HSE06 ΔSCF on r2SCAN geometries run on amorphous InGaZnO4 with a low mass density of 5.53 g cm⁻³, O atom (of a hydroxyl; neighbours Ga at 1.95 Å (which has 4 O), Zn at 2.19 Å (4 O), In at 2.39 Å (6 O); H at 0.972 Å; 0.97 Å from the defect) at interstitial H (charge -1; as a hydroxyl; nearest metals In at 2.5 Å, Ga at 2.5 Å, Ga at 2.6 Å, Zn at 2.6 Å and In at 3.1 Å) (remark: a learned potential made the glass; metals trap two of the electrons, and in HSE06 such forms are almost never as stable as charge +1; includes a lasting rearrangement of the glass; without the cell's charged background, about 0.2 eV higher per unit of positive charge) finished: O 1s core-level binding energy shift relative to the O average in the defect-free film = 1.83 eV
r2SCAN ΔSCF run on alpha-quartz silicon dioxide (P3_221, no. 154), C_O–H_i complex, charge +1, atom: O with 2 Si at 1.61 to 1.64 Å, 2.6 Å from the defect (remark: such values missed their lab check) finished: E_B(O 1s) − E_B(O 1s, perfect crystal) = 0.97 eV, initial-state contribution to the O 1s core-level shift relative to the perfect crystal = 1.50 eV, core-hole screening component of the oxygen 1s XPS chemical shift vs. the defect-free crystal = -0.53 eV
r2SCAN ΔSCF on HSE06 geometries run on Si(001)–SiO2 interface model 3, O atom (bonded to 2 Si at 1.61 to 1.64 Å with an angle of 166°; 1.6 Å from the defect's centre; 0.3 Å into the amorphous SiO2 from the interface) at a Si dangling bond (backed by two Si and one O) (charge 0; spin moment 1 μB; 0.8 Å into the Si from the interface) in a stack (remark: atoms' shifts narrowly missed their lab check; one small model of the interface; the mean of any spin-split line) finished: core-level shift (CLS) of O 1s from its mean binding energy inside the pristine (defect-free) amorphous SiO2 = -1.03 eV
LAK ΔSCF on r2SCAN geometries run on amorphous indium gallium zinc oxide with an atomic ratio of In:Ga:Zn = 2:3:1, O atom (neighbours In at 2.10 Å (which has 5 O), In at 2.13 Å (5 O), In at 2.22 Å (6 O), In at 2.31 Å (6 O)), defect-free, quenched sample 2 (remark: not checked against measurements; a learned potential made the glass) finished: O 1s core-level binding energy shift relative to the O average in the defect-free film = -0.12 eV